- Ni2AgSb [No. 225]: SCAN density of states within about 0.2 eV of the Fermi level 0.510 states/eV per atom, mean Fermi velocity 6.338 10⁵ m/s